First-principles data

r2SCAN meta-GGA gives Cu3 Pt5 (No. 1) a near-Fermi-level density of states (DOS, window half-width ≈ 0.4 eV) of 0.816 states/eV per atom.